DFT results

Calculations on an H-decorated V_Si near the Si3N4/Si(001) interface (located in Si, interface 1 at a distance of 1.2 Å) with HSE06 (remark: one site in one model; includes a wider rearrangement of the stack; its rebonding leaves an atom further out short of a bond; not checked against measurements) yield a binding energy ΔE_b at E_F − E_V(Si) = 0 (reference: H interstitial 8.5 Å into the Si, positive for a bound state) of 1.94 eV.